First-principles data

Compound & Space group & System & Theory & Remark & Result \\
\hline
wurtzite AlN & P6$_3$mc, No. 186 & nearest-neighbor B$_{\mathrm{Al}}$–v$_{\mathrm{Al}}$ pair, in the most stable geometry along its diffusion pathway & HSE06 hybrid DFT & a rival form or path lies close; not checked against measurements & relaxation volume (charge -3, Fermi level at the valence band top) -2.9 Å³; relaxation volume (charge -3, Fermi level at the conduction band bottom) -23.9 Å³ \\
an isolated pair of neutral Cu and Cd atoms & - & lowest electronic state found, the interaction energy over the bare nuclei's repulsion & scalar-relativistic r²SCAN & not checked against measurements & screening function (2.2 Å apart) -5.55e-05; screening function (2.4 Å apart) -9.42e-05 \\
LaF3(0001) & - & reaction La* + 3 F* + 2 Sn(acac)2(g) → La vacancy + LaF(acac)2(g) + 2 SnF(acac)(g) at a top La atom (originally bonded to 9 F), 1.33 nm² cell & r²SCAN+rVV10 & this method missed its lab check on which materials etch & overall reaction energy per atom removed 5.23 eV \\
low-density amorphous structure of InGaZnO$_4$ at 4.75 grams per cubic centimetre & - & 24 Ga atoms, no defects, quench #6 & r2SCAN meta-GGA & not checked against measurements; a learned potential made the glass & mean initial-state Ga 1s binding-energy shift (of the 22 bonded to 4 O, relative to the mean of all) 0.02 eV \\
interstitial O in a heterostructure of monoclinic HfO$_2$(001) between Ti$_3$AlC(001) electrodes & - & N = 7.5×10¹³ cm⁻², 2.1 Å from the electrode's outermost plane at interface 2 & HSE06 hybrid DFT & one site in one model; includes a wider rearrangement of the stack; run without spin; only its sign was checked against measurements & shift of the electron barrier (positive if the effective work function rises) 0.08 eV \\
the gas-phase dissociative electron attachment e⁻ + C2HCl3 → CCl2⁻ + CHCl & - & parent molecule: trichloroethylene & r²SCAN-D4//ωB97X-D3(BJ) & not checked against measurements; a ground state's spin is unsure & thermochemical threshold energy at 0 K 3.92 eV \\
transition state of the gas-phase oxidative addition MoCp(CO)(NO) + CH4 → MoH(CH3)Cp(CO)(NO) & - & step 2 of 2 on the singlet surface & ωB97X-D3(BJ) & - & magnitude of the imaginary frequency 810 cm-1; C-H distance (additional bond between the two reactants) 1.97 Å; C-H Mayer bond order (additional bond between the two reactants) 0.13; total Hirshfeld charge on the first reactant's atoms 0.08 e \\
the reaction SiH2Cl2* → SiHCl2* + H* on Si-terminated C54-TiSi2(111) precovered with 10.3 Cl per nm² & - & 1.36 nm² cell & optB88-vdW//rev-vdW-DF2 & the same calculation in rev-vdW-DF2 missed its lab check on clean surfaces' barriers; the surface itself rearranges; the layer rearranges into a higher form than its reference, and a lower one may exist; an adsorbed state may be short-lived; the layer rearranges into a lower form than its reference; the layer has a lower arrangement that the search missed; counts from the reactant's rearranged layer; the top may be too high, as its layer is in a higher form than the reactant's; may include a further rebuilding of the surface & reverse activation barrier from the separately adsorbed products 1.69 eV \\
4H-CSi & P6$_3$mc, No. 186 & point defect Mg$_{\mathrm{Si}}$, at the k site of Si, total magnetic moment 2 μ_B for q = 0 and 1 μ_B for q = -1 & DD-r²SCAN & such values missed their lab check & relaxation energy (charge 0, from the geometry of charge -1) 0.32 eV; Huang Rhys factor (charge 0, from the geometry of charge -1) 4.5; effective phonon energy (charge 0, along the 0/-1 configuration coordinate) 61 meV; relaxation energy (charge -1, from the geometry of charge 0) 0.35 eV; Huang Rhys factor (charge -1, from the geometry of charge 0) 4.6; effective phonon energy (charge -1, along the 0/-1 configuration coordinate) 67 meV \\
Pca2₁ ZrO$_2$ with 9.38% Ce on the cation sites & - & no applied stress, one SQS realization with cell contents Zr$_{29}$Ce$_3$O$_{64}$ & DFT (PBEsol) & not checked against measurements & Hill bulk modulus 206 GPa; Hill shear modulus 96 GPa \\
amorphous oxide with a metal composition of In:Ga:Zn = 1:1:4 & - & Ga atom (bonded to 4 O; to 5 O without the defect; 1.90 Å from the defect) at an O vacancy (charge +2; the missing O was bonded to 1 In, 1 Ga and 1 Zn; nearest metals Ga at 1.9 Å, In at 2.1 Å, Zn at 2.3 Å, Zn at 3.2 Å and Zn at 3.3 Å) & LAK on r²SCAN geometries & such values missed their lab check; a learned potential made the glass; includes a lasting rearrangement of the glass & quadrupole coupling C_Q of ⁷¹Ga -11.0 MHz \\
CCHCH$_2$CCCH$_2$CHC(ads) → CCHCH$_2$CCCHCHC(ads) + H(ads) on the Rh(211) surface & - & - & harmonic transition-state theory on rev-vdW-DF2 & this method missed its lab check on barriers & log10 of the forward rate constant in s⁻¹ (200 °C) 8.4; log10 of the forward rate constant in s⁻¹ (300 °C) 9.3; log10 of the forward rate constant in s⁻¹ (400 °C) 9.9; log10 of the backward rate constant in s⁻¹ (300 °C, per site at unit coverages) 3.7 \\